PBE run on (100)-oriented ZrTi2O surface (space group Cmmm, #65), film 4.7 angstroms in thickness finished: work function = 3.77 eV
PBEsol run on KZnBi (space group P4/nmm), (100) surface, 11.8 Å film finished: work function = 3.11 eV
PBEsol run on (100)-oriented TaWMo surface (space group Fmm2, #42), film 4.8 angstroms in thickness finished: work function = 4.09 eV
LDA run on Ti2Te2P (space group R-3m, #166), two-dimensional crystal, 2 ML finished: work function = 5.18 eV
r2SCAN run on cerium sesquioxide (Ce2O3), thin film exposing the (0001) face, slab thickness of about 12 Å finished: work function = 2.54 eV
PBE run on (100)-oriented TiVO4 surface (space group P-42_1m, #113), film 6.9 angstroms in thickness finished: work function = 5.45 eV
PBE+D2 run on TiZrPTe2 (space group R3m, #160), two-dimensional crystal, 1 monolayer finished: work function = 4.96 eV
PBE run on (10-10)-oriented NiAs-type vanadium phosphide surface (space group P6_3/mmc, #194), film 8.0 angstroms in thickness finished: work function = 4.77 eV